{"compound": "antipolar orthorhombic (Pbca) HfO2 with Sr on 6.25% of the cation sites and compensating vacancies on 3.12% of the O sites", "system": "clamped to the polar phase's (001) plane at +2% biaxial strain, in its own lowest orientation, one quasi-random Hf30Sr2O62 cell", "method": "r²SCAN+rVV10", "mean Bader net atomic charge on strontium [e]": 1.61, "mean Bader net atomic charge on hafnium [e]": 2.72, "mean Bader net atomic charge on oxygen [e]": -1.37}
{"compound": "Hf₀.₅Zr₀.₅O₂:Sr,W (3.12 and 3.12 cat%, respectively) in the monoclinic P21/c phase", "system": "fully relaxed, single Hf₁₅Zr₁₅SrWO₆₄ SQS", "method": "r²SCAN+rVV10", "mean Bader net atomic charge on strontium [e]": 1.58, "mean Bader net atomic charge on hafnium [e]": 2.72, "mean Bader net atomic charge on zirconium [e]": 2.68, "mean Bader net atomic charge on tungsten [e]": 3.13, "mean Bader net atomic charge on oxygen [e]": -1.34}
{"compound": "Sr:HfO₂, monoclinic P21/c, with Sr on 3.12% of cation sites, compensating V_O on 1.56% and uncompensated V_O on 3.12% of O sites", "system": "fully relaxed, single Hf₃₁SrO₆₁ SQS", "method": "r²SCAN+rVV10", "mean Bader net atomic charge on strontium [e]": 1.52, "mean Bader net atomic charge on hafnium [e]": 2.64, "mean Bader net atomic charge on oxygen [e]": -1.37}